DFT results

zinc-blende GaAs (F-43m), Au on Ga's site, charge 0, spin 1, about C3v symmetry, nucleus: As with 3 Ga at 2.42 to 2.43 Å and 1 Au at 2.47 Å, 2.47 Å from the atom with the most spin by r2SCAN on HSE06 geometries (remark: the ground state is unsure; sensitive to the k-mesh; rough, as it's sensitive to the k-mesh; the isotropic part lacks core polarization; in a test radical the isotropic part was over 25% off the all-electron value) → ⁷⁵As isotropic hyperfine coupling constant a_iso -15.5 MHz, b(⁷⁵As) (anisotropic hf term, A∥ = a + 2b) -5.56 MHz